First-principles data

Crystal & Case & Functional & Remark & Log10 of the uptake rate on O-covered Ru over that on SiOCH (250 °C) & Log10 of the uptake rate on O-covered Ru over that on SiOCH (350 °C) \\
\hline
Ru(0001), with a quarter layer of O in hcp hollows (2×2) versus methylated amorphous SiO2 (a model of SiOCH), with 2.8 Si-CH3 and 1.4 OH per nm² & initial uptake of bis(ethylcyclopentadienyl)ruthenium with no inhibitor, 10 Pa precursor partial pressure & transition-state theory on rev-vdW-DF2//r2SCAN+rVV10 (no better than guessing on published processes) & this method missed its lab check on sticking probabilities; first steps on ideal surfaces, not a film's selectivity; one patch of a glass that a learned potential made; the slab may have a lower form; this approach missed its lab check on selectivity; uptake on O-covered Ru may be too high; uptake on SiOCH may be too high & 17.8 & 15.0 \\